First-principles data

monoclinic CaSiO3 (P21/m) by DFT-r2SCAN => net magnetic moment μ 0.00 μB per atom
rhombohedral intermetallic LaAg5In2 (R-3m) by DFT-r2SCAN => net magnetic moment μ 0.00 μB per atom
orthorhombic LiAgTi2N2S2 (Pmm2) by r²SCANh => net magnetic moment μ 0.00 μB per atom
tetragonal Ag2HfSiO5 (P4/nmm) by DFT-r2SCAN => net magnetic moment μ 0.00 μB per atom
rhombohedral rhodium vanadium sulfide (RhVS3) (R-3) by r²SCAN+rVV10 => net magnetic moment μ 0.40 μB per atom
Cr6C (C2/m) by DFT-r2SCAN => net magnetic moment μ 0.00 μB per atom
In2CrO3 (C2/m) by r²SCAN+U => net magnetic moment μ 0.00 μB per atom
RhVS4 (P-1) by r²SCAN+rVV10 => net magnetic moment μ 0.00 μB per atom
triclinic Ge2MoO7 (P1) by DFT-r2SCAN => net magnetic moment μ 0.00 μB per atom
monoclinic Cu2Ga5O2N (C2/m) by DFT-r2SCAN => net magnetic moment μ 0.00 μB per atom
Ruddlesden-Popper Ba2SnO4 by DFT-r2SCAN => net magnetic moment μ 0.00 μB per atom
monoclinic nickel titanium telluride (NiTiTe4) (P21/m) by r²SCAN+rVV10 (remark: the magnetic order is undecided) => net magnetic moment μ 0.06 μB per atom
In2Sn3Si2 (P-1) by DFT-r2SCAN => net magnetic moment μ 0.00 μB per atom
rhombohedral Ni3SiO5 (R-3m) by r²SCAN+U (remark: the magnetic order is undecided) => net magnetic moment μ 0.06 μB per atom
monoclinic SrCeMnCrO6 (Pc) by r²SCAN+U => net magnetic moment μ 0.00 μB per atom
Sc2GaTiO5 (Cm) by r²SCAN+U => net magnetic moment μ 0.00 μB per atom
monoclinic iron titanium tin oxide (FeTiSnO6) (P21) by r²SCAN+U+rVV10 => net magnetic moment μ 0.06 μB per atom
BiCu4O4 (P-1) by r²SCAN+rVV10 => net magnetic moment μ 0.11 μB per atom
hexagonal intermetallic Hf6MnBi2 (P-62m) by DFT-r2SCAN => net magnetic moment μ 0.00 μB per atom
orthorhombic Ti5SiSb2 (Pnma) by DFT-r2SCAN => net magnetic moment μ 0.00 μB per atom
FeScAlCrTe6 (P21/m) by r²SCAN+rVV10 => net magnetic moment μ 0.00 μB per atom
cubic titanium iron cobalt germanide (TiFeCoGe) (F-43m) by DFT-r2SCAN => net magnetic moment μ 0.00 μB per atom
triclinic vanadium molybdenum fluoride (VMoF8) (P-1) by r²SCAN+U+rVV10 (remark: the magnetic order is undecided) => net magnetic moment μ 0.00 μB per atom
tetragonal manganese iron gallium nitride (MnFe2GaN4) (I-4) by DFT-r2SCAN => net magnetic moment μ 0.50 μB per atom